{"formula": "ordered NaBa2I0.25Br0.75O6", "sg": "#221", "xc": "DFT-r2SCAN", "bulk elastic modulus [GPa]": 90}
{"formula": "SrAg2F4", "sg": "P4/nmm", "xc": "r2SCAN+rVV10", "bulk elastic modulus [GPa]": 81}